DFT results

Q: What does hybrid DFT (HSE06) give for LaCaKF6 (space group Cmcm)?
A: The theoretical band gap E_g is 9.09 eV.

Q: What does DFT (r2SCAN) give for the (010) surface of BeCu2SiTe4 (space group Pc)?
A: The ionisation energy is 4.89 eV.

Task: estimate the DFT (r2SCAN) result for orthorhombic Ni3Sb.
Answer: incompressibility 189 GPa

Q: What does DFT (r2SCAN) give for epsilon-tricobalt nitride?
A: The theoretical band gap E_g is 0.00 eV.

Q: What does DFT (r2SCAN) give for Mo2CuO6 (space group P-1)?
A: The magnetic moment is 0.00 μ_B/atom.

Task: estimate the r2SCAN+rVV10 result for Cs3K(TeO3)2 (space group P-3m1).
Answer: magnetic moment 0.00 μ_B/atom

Q: What does DFT (r2SCAN) give for Sr2Si3O8 (space group P21)?
A: The hole polaron level above the VBM is 2.88 eV, the self-trapped hole (STH) binding energy is 1.26 eV and the O-centered hole polaron level depth is 2.88 eV.

Task: estimate the TASK result for cesium trifluorostannate (space group R3m).
Answer: theoretical energy difference ΔE_g between the smallest direct and fundamental band gaps in TASK 0.00 eV

Q: What does DFT (r2SCAN) give for the (100) surface of Ir2TaTi3O (space group Fd-3m)?
A: The surface energy is 2.46 J m⁻².

Task: estimate the r2SCAN+rVV10 result for B3AsO6 (space group P212121).
Answer: crystal density 2.61 g/cm3

Q: What does DFT (LDA) give for Zr3TaC4 (space group Pm-3m)?
A: The crystal density is 8.71 g/cm3, the signed distance to the hull of all other phases (positive above) is 24 meV atom⁻¹ and the DOS(E_F) is 0.22 per eV per atom.

Task: estimate the hybrid DFT (HSE06) result for Ta2Hg2O7 (space group C2/c).
Answer: theoretical smallest direct band-gap energy E_g,dir 2.80 eV and theoretical band gap including spin-orbit coupling 2.71 eV
Experiment gives Ta2Hg2O7 (Fd-3m) a band gap of 1.8 eV (n-type electrode).